Computed values

LDA run on w-AlN:Lu with Lu at 8.33% of cation sites, (0001) film at +3% biaxial strain, one quasi-random Al44Lu4N48 cell (remark: the same calculation in r2SCAN+rVV10 missed its lab check) finished: optical permittivity perpendicular to c = 4.79, optical permittivity along c = 4.99
rev-vdW-DF2 with HSE06 band edges run on sinoite (disilicon dinitride oxide), gold replacing silicon, with the pure elements as reservoirs (remark: not converged with the cell's size; not checked against measurements) finished: formation energy with Fermi level in mid gap = 8.91 eV, most stable charge with Fermi level in mid gap = -1 e
PBEsol ΔSCF on r2SCAN geometries run on periclase (magnesium oxide), vacancy–vacancy defect pair (V_O–V_O), charge 0, atom: O with 6 Mg at 2.10 to 2.11 Å, 3.0 Å from the defect (remark: such values missed their lab check) finished: core-level O 1s binding-energy shift (relative to the perfect crystal) = -0.10 eV
ωB97M-V/SMD//B3LYP-D4 run on oxidation of the Si–H bond in Si(OH)F2-H by peracetic acid in aqueous solution, 3 further explicit waters, etchant at 1 mol/L, an alternative to the lowest path found, multistep oxidation (remark: this method missed its lab check; probably too high, as this functional overestimates saddles with a long O-O bond) finished: Gibbs energy barrier at 25 °C (largest rise from the reactants or any minimum reached first) = 85.3 kJ/mol